Simulation summary

Task: estimate the r²SCAN result for Bi at the Σ7 symmetric tilt GB with (321) boundary plane and [-111] rotation axis in fcc Cu (solute swapped for a Cu atom 1.6 Å from the plane of the boundary, one per 0.96 nm² of boundary area) (remark: this method missed its lab check).
Answer: impurity segregation energy with respect to the substitutional position in bulk Cu (negative = attractive) -0.84 eV